Computed values

At the r2SCAN with HSE06 band edges level, AuCu3/ZnO(0001) (remark: this method failed its lab check) shows a Schottky barrier height for electrons of -0.25 eV and a Schottky barrier height for holes of 2.75 eV.
According to r2SCAN+rVV10 with HSE06 band edges, anatase-structured TiO2(101) with a Sb(0001) overlayer has a Schottky barrier height for electrons of 0.38 eV.
At the r2SCAN with HSE06 band edges level, Y5Si3/Si(111), with P segregation (remark: this method failed its lab check) shows a Schottky barrier height for electrons of 0.33 eV and a Schottky barrier height for holes of 0.79 eV.
According to r2SCAN with hybrid band edges, a 4H-SiC channel with an Al0.8La0.2O1.09N0.27 dielectric (remark: a learned potential made the glass; this method failed a lab check: barrier for electrons) has a CBO (barrier for electrons) of 0.865 eV.
According to r2SCAN with HSE06 band edges, HfMo2/ZnO(10-10) (remark: this method failed its lab check) has a Schottky barrier height for electrons of -0.45 eV and a Schottky barrier height for holes of 2.95 eV.
At the r2SCAN+rVV10 with HSE06 band edges level, P63/mcm Ti5Si3(10-10) on F-43m BN(110) (remark: this method failed a lab check: a barrier's change between two metals on one substrate) shows a Schottky barrier height for electrons of 2.73 eV and a Schottky barrier height for holes of 3.07 eV.
According to r2SCAN+rVV10 with HSE06 band edges, Au(111) on Sr2TiO4(001) (K2NiF4 structure) has a Schottky barrier height for electrons of 1.84 eV.
According to r2SCAN+rVV10 with HSE06 band edges, a cubic ScS(100)/cubic TaRuSb(110) stack (remark: this method failed a lab check: a barrier's change between two metals on one substrate) has a Schottky barrier height for electrons of 0.46 eV and a Schottky barrier height for holes of 0.79 eV.
According to r2SCAN+rVV10 with HSE06 band edges, a tetragonal TiAl(001)/trigonal CaCd2As2(10-11) stack (remark: this method failed a lab check: a barrier's change between two metals on one substrate) has a Schottky barrier height for electrons of 0.24 eV and a Schottky barrier height for holes of 0.67 eV.
At the r2SCAN+rVV10 with HSE06 band edges level, a hexagonal YGa2(10-11)/trigonal Si3N4(10-10) stack (remark: this method failed a lab check: a barrier's change between two metals on one substrate) shows a Schottky barrier height for electrons of 3.92 eV and a Schottky barrier height for holes of 2.23 eV.
At the r2SCAN with hybrid band edges level, amorphous Ca2La2O5 on Si (remark: a learned potential made the glass; this method failed its lab check) shows a CBO (barrier for electrons) of 1.718 eV and a VBO (barrier for holes) of 2.22 eV.
According to r2SCAN with HSE06 band edges, Na/Si(111) has a Schottky barrier height for electrons of 0.75 eV and a Schottky barrier height for holes of 0.37 eV. Measurements on Na on Si find a Schottky barrier for electrons of 0.43 eV (300 K, n-type).